Calculated properties

| compound | symmetry | functional | stiffness matrix element C11 [GPa] | stiffness matrix element C12 [GPa] | stiffness matrix element C13 [GPa] | stiffness matrix element C33 [GPa] | stiffness matrix element C44 [GPa] |
|---|---|---|---|---|---|---|---|
| KCd₂Ge₂As₃ | R3̄m, No. 166 | MACE-MPA-0 (machine-learned potential) | 34.89 | 43.02 | 26.53 | 34.08 | 6.12 |
| Ag₂Se | P3̄m1, No. 164 | MACE-MPA-0 (machine-learned potential) | 95.36 | 45.09 | 41.85 | 56.36 | 12.80 |